Simulation summary

AuAlO2 [R-3m] by GGA-PBE → lattice constant a 2.869 Å, c 19.02 Å, calculated density 9.406 g/cm3, mean nearest-neighbour distance 2.128 Å, shortest bond length from O to its first coordination sphere 1.920 Å, first-shell O bond distance (max.) 1.920 Å
TaNbCo4 [P-6m2], spins ferromagnetic by GGA-PBEsol → lattice constant a 4.697 Å, c 7.653 Å, calculated density 11.57 g/cm3, mean nearest-neighbour distance 2.471 Å